According to LDA, C2H6Se6 (space group P21/c) has a hole mass (harmonic mean over directions) of 1.845 m_e.

According to N12, sulfuric anhydride (SO$_3$) (space group P-42$_1$c, #114) (under 2 GPa pressure) has a calculated band gap of 5.8 eV.

At the PBEsol level, half-Heusler PtTiGe shows a volume of 17 Å³ per atom.

At the r2SCAN level, NaSnBi (space group P63mc) (remark: doubtful: two programs disagree under PBEsol) shows a lattice constant c of 11.67 Å.

According to HSE06, SnHf$_2$Se$_6$ (space group C2/m, #12) (constrained to the Ti$_2$SnSe$_6$ lattice) has a calculated smallest direct gap of 1.091 eV.

At the r2SCAN level, Al$_2$In$_3$P$_2$N$_2$As (space group Pm, #6) (+3% axial strain in the [001] direction) shows a longest distance from Al to its first shell of neighbours of 2.483 Å and a mean transverse strain of -0.744 %.

At the r2SCAN level, InTe (space group Fm-3m) (at 1.5 GPa) shows a density of states within about 0.2 eV of the Fermi level of 0.454 states/eV per atom and a mean Fermi velocity of 10.00 10⁵ m/s.

According to r2SCAN, Cu$_4$NbMg (space group F-43m, #216) (constrained to the MgHfCu$_4$ lattice) has a mean distance to the nearest neighbour of 2.603 Å and a mean distance from the Nb site to its 16 nearest neighbours of 2.921 Å.